Simulation summary

amorphous SiO2 surface with an OH density of 4.1 nm⁻², reaction Ru(chd)(CO)3 → Ru(chd)(CO)2* + CO (Ru(chd)(CO)3 = tricarbonyl(1,3-cyclohexadiene)ruthenium), surface cell area 1.45 nm²; r²SCAN+rVV10 (remark: one patch of a glass that a learned potential made; the slab has a lower form); net Bader charge of the reacting O atom at the TS: -1.48 e; net Bader charge of the reacting Ru atom at the TS: 0.82 e; net Bader charge of the reacting C atom at the TS: 1.16 e